Calculated properties

WInO$_4$ (space group C2/m, #12) | PET-OMat-S (machine-learned potential) (remark: doubtful: it relaxed to a cell whose proportions differ from the given one's by over 8%) | bulk modulus 182 GPa
BaSrMg$_{12}$Zn$_8$ (space group P$\bar{6}$m2, #187) | PET-OMAD-S (machine-learned potential) | bulk modulus 40 GPa
Ti$_2$Co$_2$Cu (space group P4/mbm, #127) | PET-OMat-S (machine-learned potential) | bulk modulus 153 GPa
Ca$_3$Pd$_2$Au$_7$ (space group C2/m, #12) | PET-MAD-S 1.6 (machine-learned potential) | bulk modulus 102 GPa
MnIrSi2 (space group C2/m) | DFT-PBEsol | bulk modulus 262 GPa
Sc$_5$SiS$_4$ (space group I4/m, #87) | DFT (r2SCAN) | bulk modulus 98 GPa
BeZn3Te3S (space group R3m) | PET-MAD-S 1.6 (machine-learned potential) | bulk modulus 55 GPa
LaGa$_2$Al$_4$ (space group Cmmm, #65) | PET-OMAD-S (machine-learned potential) | bulk modulus 70 GPa
ScFeRuCP (space group Cmc2$_1$, #36) | PET-OMat-S (machine-learned potential) | bulk modulus 199 GPa
Zr$_2$In (space group Cmcm, #63) | MACE-MPA-0 (machine-learned potential) | bulk modulus 98 GPa
ordered Hf$_{0.5}$Ti$_{0.5}$Te$_2$ (space group P2/m, #10) | optB88-vdW | bulk modulus 30 GPa
Mn$_8$GaGe$_3$ (space group Amm2, #38) | SevenNet-l3i5 (machine-learned potential) (remark: doubtful: it relaxed to a cell whose proportions differ from the given one's by over 8%) | bulk modulus 158 GPa
Rb$_2$NiSb$_2$ (space group Cmcm, #63) | DFT-PBEsol | bulk modulus 18 GPa
In$_2$Ga$_2$BAs$_5$ (space group R3m, #160) | PET-MAD-S 1.6 (machine-learned potential) | bulk modulus 65 GPa
MgBeHg6S8 (space group F-43m) | PET-OMAD-S (machine-learned potential) | bulk modulus 61 GPa
TaMoN$_2$ (space group P$\bar{6}$m2, #187) | PET-OMAD-S (machine-learned potential) | bulk modulus 335 GPa